Simulation summary

With DFT (r2SCAN), we obtain for PdMoZr2 (P4/mmm, no. 123) a density of 8.623 g/cm³, a mean distance to the nearest neighbour of 2.870 Å, a lattice constant a of 3.351 Å, a lattice constant c of 6.598 Å and a mean distance from the Zr site to its 14 nearest neighbours of 3.079 Å.

With DFT (r2SCAN), we obtain for Zr2TaN3 (Immm) a density of 9.743 g/cm³, a mean distance to the nearest neighbour of 2.238 Å, a lattice constant a of 3.189 Å, a lattice constant b of 4.521 Å, a lattice constant c of 9.586 Å and a mean distance from the Ta site to its 6 nearest neighbours of 2.237 Å.

With DFT (r2SCAN), we obtain for Mg2SiO4 (Imma, no. 74) a density of 3.476 g/cm³, a mean distance to the nearest neighbour of 1.840 Å, a lattice constant a of 5.637 Å, a lattice constant b of 5.769 Å, a lattice constant c of 8.268 Å and a mean distance from the Si site to its 6 nearest neighbours of 1.828 Å. In the lab, Mg2SiO4 (phase not stated) shows a density of 3.21 g/cm³ (orthorhombic).

Calculations on Zn2BrCl3 (Fmm2) with r²SCAN+D3(BJ) yield a density of 3.503 g/cm³, a mean distance to the nearest neighbour of 2.299 Å, a lattice constant a of 7.417 Å, a lattice constant b of 7.417 Å, a lattice constant c of 21.86 Å and a mean distance from Cl to its 2 nearest neighbours of 2.280 Å.